GdSc3(BO3)4 (R32, #155) by r2SCAN shifted to the HSE06 gap -> refractive index at long wavelengths 1.74, electronic permittivity 3.02, refractive index at 589 nm 1.75, birefringence at long wavelengths 0.053, birefringence at 589 nm 0.055, Abbe number 71
Mn3V(PO4)6 (R3, #146) by r2SCAN+U -> nearest neighbours (P–O) 1.52 Å, nearest neighbours (V–O) 1.83 Å, nearest neighbours (Mn–O) 1.86 Å
dysprosium ruthenium germanide (Dy3Ru2Ge3) (Cmcm, #63) by DFT (r2SCAN) -> states at the Fermi level per eV per atom of its element (Dy 5d) 0.41, states at the Fermi level per eV per atom of its element (Ru 4d) 0.52, states at the Fermi level per eV per atom of its element (Ge 4s) 0.020, states at the Fermi level per eV per atom of its element (Ge 4p) 0.19
Rb2Sc(IO3)6 (R-3, #148) by DFT (r2SCAN) -> field gradient Vzz (Rb) 2.15 ×10²¹ V/m², field gradient's asymmetry (Rb) 0.00, quadrupole coupling size (Rb) 6.95 MHz, highest NQR line (Rb) 3.48 MHz, field gradient Vzz (Sc) -0.30 ×10²¹ V/m², field gradient's asymmetry (Sc) 0.00